Calculated properties

bond-switch-generated a-SiO2 of normal density, one Ne atom, at one cell's bottleneck, in a ring of 7 Si and 7 O atoms, centred 2.39 Å from the nearest atom of the undisturbed glass, closest contact Ne to O 2.49 Å
functional: r2SCAN+rVV10
remark: the glass is a bond-switching model; the top is approximate, as no saddle converged
length of the hop over the barrier: 4.4 Å
largest net move of an atom of the glass in the hop over the barrier: 0.2 Å
barrier of that single hop from its shallower side (at coarser settings): 0.14 eV
barrier of that single hop from its deeper side (at coarser settings): 0.15 eV

HF2⁻-induced Si–Si cleavage of SiH(OH)2-SiH3 in water (cluster model for Si), 3 further explicit waters, etchant at 1 mol/L, associative path
functional: ωB97M-V/SMD//B3LYP-D4
remark: this method missed its lab check
electronic energy of the product complex relative to the separated reactants: -172.9 kJ/mol

reaction in water of the NH2O⁻ anion with the silicon nitride model compound Si(NH2)2(OH)-NHSiH3 to break the Si–N bond, 3 further explicit waters, etchant at 1 mol/L, associative path
functional: PBE0-D3(BJ)/SMD//B3LYP-D4
remark: this method missed its lab check; in ωB97M-V/SMD it lies below a neighboring minimum, so is no barrier from that side
Gibbs energy of the third transition state relative to the separated reactants (Si-N breaks, 25 °C): 52.3 kJ/mol

gaseous hydrogen selenide (H2Se), Se atom (bonded to 2 H), isolated molecule
functional: r2SCAN ΔSCF on r2SCAN+rVV10 geometries
remark: its lab check passed, but lacked some of these elements; its calibration, in a metal, may not carry over
core-level Se 3d5/2 binding energy (from the vacuum level, calibrated to one measured line): 62.47 eV

dimolybdenum nitride (Mo2N) (space group I4_1/amd), isolated [100] nanowire with a diameter of 0.46 nm, made, 6 atoms per repeat, as Mo4N2, 300 K, current along the wire
functional: RPBE on rescaled r2SCAN geometries
remark: not checked against measurements; run without spin, though it may be magnetic
ballistic conductance (Fermi level shifted by -0.2 eV): 2.96 G₀
ballistic conductance (Fermi level shifted by -0.1 eV): 2.76 G₀
ballistic conductance (Fermi level shifted by +0.1 eV): 1.99 G₀
ballistic conductance (Fermi level shifted by +0.2 eV): 2.01 G₀

atomic O adsorbed on 4H-SiC(0001), with one H on each top Si atom, coverage 1.02 per nm²
functional: ωB97M-V//r2SCAN+rVV10
remark: not checked against measurements; at best metastable, as a reacted form is lower in r2SCAN+rVV10; a bond of the surface opens
adsorption energy (negative if bound): -3.28 eV
adsorption energy (against half a free O2 molecule): -0.60 eV

amorphous HfO2 with 6.7 OH per nm², reaction O-H* + Hf(NEtMe)4 → O-Hf(NEtMe)3* + HNEtMe (Hf(NEtMe)4 = tetrakis(ethylmethylamido)hafnium) at a full inhibitor layer of acetic acid (bound by AcOH + OH* → C2H3O2* + H2O; 6.7 per nm²), less one molecule per cell,, 1.19 nm² cell
functional: rev-vdW-DF2//r2SCAN+rVV10
remark: not checked against measurements; a surface atom is drawn up, over an unknown barrier; crowded by its periodic images; from a constrained structure, not a true saddle; one patch of a glass that a learned potential made; the true top may be higher
activation barrier (from the adsorbed state): 0.93 eV

β-trisilicon tetranitride, O_i, net spin 1 μB at charge -1 and 0 μB at charge -2
functional: HISS
remark: one charge is never the lowest (negative U); one vibration describes it poorly; such values missed their lab check
Huang Rhys factor (charge -1, from the geometry of charge -2): 30
effective phonon energy (charge -1, along the -1/-2 configuration coordinate): 39 meV
Huang Rhys factor (charge -2, from the geometry of charge -1): 49
effective phonon energy (charge -2, along the -1/-2 configuration coordinate): 44 meV
emission width at 0 K (electron capture at charge -1): 0.49 eV

monoclinic arsenic(III) telluride, C_As, on the 4i site with 3 Te neighbours at a mean 2.67 Å
functional: G₀W₀@r2SCAN + r2SCAN+rVV10 relaxation energies
remark: a lower state may be missing; spin-orbit coupling matters here, and is left out; not converged with the cell's size; not checked against measurements
transition level above valence band (+1/0): 0.50 eV

RhCl(PF3)2···CH4 precursor complex on the gas-phase oxidative-addition pathway to RhH(CH3)Cl(PF3)2, singlet
functional: ωB97X-D3(BJ)
C-H distance (bond that the reaction breaks): 1.12 Å
C-H Mayer bond order (bond that the reaction breaks): 0.88
Rh-C distance (bond that the reaction forms): 2.46 Å
Rh-C Mayer bond order (bond that the reaction forms): 0.23
Rh-H distance (bond that the reaction forms): 2.10 Å
Rh-H Mayer bond order (bond that the reaction forms): 0.13

reduced-density amorphous InGaZnO4 (ρ = 4.75 g cm⁻³), O vacancy (charge +1; the missing O was bonded to 2 In and 1 Ga; nearest metals Ga at 1.7 Å, In at 2.0 Å, In at 2.3 Å, Ga at 3.3 Å and Zn at 3.8 Å)
functional: LAK on r2SCAN geometries
remark: not checked against measurements; a learned potential made the glass; this form is never the stable one in HSE06
standard deviation of the whole ESR pattern from In, Ga and H hyperfine splittings: 115.0 mT
standard deviation of the whole ESR pattern from In, Ga and H hyperfine splittings (without the nucleus that adds most): 37.7 mT
participation ratio of the spin (as a share of a cell of about 170 atoms): 0.067

Al substituting for Ni at the Σ5 (310)[001] symmetric tilt grain boundary in CsCl-type NiAl, 1.29 solute atoms per nm²
functional: r2SCAN + Landauer transport
remark: this method missed its lab check on pure metals' clean boundaries; may not be converged
specific resistance added to the clean boundary's: 0.070 fΩ m²
specific resistance: 0.645 fΩ m²
mean electron reflection probability: 39.2 %
Landauer conductance per area: 0.6081 ×10¹⁵ S/m²

wurtzite ZnO with Sr on 8.33% of the cation sites, stress-free, one quasi-random Zn44Sr4O48 cell, single domain
functional: DFT-HSE06
remark: not checked against measurements
piezoelectric constant e33: 1.22 C/m²
piezoelectric constant e31: -0.55 C/m²
piezoelectric constant e15: -0.42 C/m²
piezoelectric constant e31,f of a clamped film: -1.19 C/m²

gas-phase reaction Zr(SiMe3)Cl3 → ZrCl3 + SiMe3
functional: r2SCAN-D4//PBE0-D3(BJ)
remark: not checked against measurements
bond dissociation enthalpy at 298 K: 217.4 kJ/mol

amorphous indium gallium zinc oxide with an atomic ratio of In:Ga:Zn = 1:2:1, In atom (neighbours O at 2.13, 2.15, 2.16, 2.19, 2.20 and 2.26 Å; nearest metal Zn at 2.90 Å; 5.13 Å from the defect) at an O vacancy holding one H (charge 0; as H on metal; the missing O was bonded to 1 In and 2 Ga; nearest metals In at 1.5 Å, Ga at 1.8 Å, Zn at 2.3 Å, Ga at 2.8 Å and Zn at 3.7 Å)
functional: DFT-r2SCAN
remark: not checked against measurements; a learned potential made the glass; this method's Ga and In couplings were 30 to 70% too small in two measured radicals; the isotropic part lacks core polarization; this form is never the stable one in HSE06
isotropic ¹¹⁵In hyperfine coupling: 42.1 MHz
principal ¹¹⁵In hyperfine value (smallest in size): 39.5 MHz
principal ¹¹⁵In hyperfine value (middle in size): 39.7 MHz
principal ¹¹⁵In hyperfine value (largest in size): 47.1 MHz

Mn diffusion within the Σ5 symmetric tilt grain boundary with (210) boundary plane and [001] tilt axis in fcc Cu
functional: DFT-r2SCAN
remark: this method missed its lab check
energy of the substitutional Mn above the most stable state of Mn there: 0.00 eV
energy of the pair of substitutional Mn and a vacancy on Cu sites above the most stable state of Mn there: 0.13 eV
energy of the Mn interstitial or interstitialcy above the most stable state of Mn there: 0.19 eV

CH3C(C)CH2(ads) → CH3C(C)CH(ads) + H(ads) on the Ru(10-11) surface
functional: rev-vdW-DF2
C-H distance in the transition state (breaking bond): 1.56 Å
magnitude of the transition state's imaginary frequency (rigid slab): 911 cm-1
net Bader charge on the adsorbate in the transition state: -0.82 e
zero-point correction to the forward barrier: -0.13 eV

amorphous sp²-BN, reaction B-N + H2 → B-H + H-N of one molecule with one B-N bond, at one 1.51 Å bond picked for a low transition state and for a low product, with the attacked B bonded to 3 N, and the leaving N to 3 B at angles of 105° and 135° to the bond
functional: r2SCAN+rVV10
remark: barely checked against measurements; the glass is a bond-switching model; probably about 0.2 eV too low, to judge by coupled cluster on molecules; the highest of 3 saddles
transition-state energy (relative to the free gas and the empty glass): 1.09 eV
activation barrier (from the molecule's lowest state beside the bond): 1.00 eV

amorphous Al2O3 with 7.2 OH per nm², reaction MoOF4 → MoOF3* + F* at a full inhibitor layer of bis(dimethylamino)dimethylsilane (bound by SiMe2(NMe2)2 + H* → SiC4H12N* + C2H7N; 1.8 per nm²), 1.11 nm² cell, gas at 10 Pa
functional: transition-state theory on HSE06-D3(BJ)//r2SCAN+rVV10
remark: not checked against measurements; from a constrained structure, not a true saddle; one patch of a glass that a learned potential made; the slab has a lower form; the top may be a constrained point on the way into the layer; with estimated vibrations
log10 of the rate constant of the reaction from the adsorbed state in s⁻¹ (400 °C): 4.9

Pca2_1 HfO2:Sn with 6.25% Sn on the cation sublattice and 3.12% uncompensated O vacancies on the O sublattice, stress-free, one quasi-random Hf30Sn2O62 cell
functional: DFT-HSE06
remark: not checked against measurements
lattice constant a: 5.268 Å
lattice constant b: 5.022 Å
lattice constant c: 5.081 Å

gaseous FeS⁺, sextet, cation of: iron monosulfide
functional: ωB97X-D3(BJ)
remark: a ground state's spin is unsure
Hirshfeld charge on the Fe atom: 0.87 e
Hirshfeld charge on the S atom: 0.13 e
Hirshfeld spin population on the Fe atom: 3.72
Hirshfeld spin population on the S atom: 1.28

amorphous indium gallium zinc oxide with an atomic ratio of In:Ga:Zn = 2:2:1, H atom (of a hydroxyl; nearest O at 0.996 and 1.67 Å; its O has Ga at 1.86 Å (which has 4 O), Ga at 1.92 Å (6 O)) at interstitial H (charge +1; as a hydroxyl; nearest metals Ga at 2.3 Å, Ga at 2.4 Å, Ga at 2.6 Å, Zn at 2.7 Å and In at 2.7 Å)
functional: HSE06 on r2SCAN geometries
remark: such values missed their lab check, which had only other elements; a learned potential made the glass
quadrupole coupling C_Q of ²H: 0.197 MHz
field-gradient asymmetry η: 0.10

180° wall between polar domains on the (10-10) plane of wurtzite Al0.870B0.130N, the zigzag inversion boundary IDB*, one random arrangement of 216 sites
functional: r2SCAN on r2SCAN+rVV10 geometries
remark: not checked against measurements
wall energy: 225 mJ/m²
mean barrier for the wall to move one step, held flat: 497 mJ/m²

gaseous IrOCl⁺, doublet, cation of: chlorooxoiridium
functional: r2SCAN-D4//ωB97X-D3(BJ)
electronic energy of the quartet relative to the doublet: 0.22 eV